- aqueous [Hf(C8H4O4)(OH)2(H2O)3], distorted pentagonal bipyramidal, singlet, ligand bound by 2 carboxyl O; ligand, in any protonation state: phthalate: B3LYP-D4/C-PCM with no outer waters min. Hf–O bond length (ligand carboxyl O) 2.135 Å, length of the longest hafnium–carboxyl oxygen bond 2.170 Å, min. bond length (Hf-OH) 2.000 Å, longest Hf–OH bond 2.040 Å, shortest Hf–O$_w$ bond distance 2.308 Å, longest Hf–OH2 bond length 2.345 Å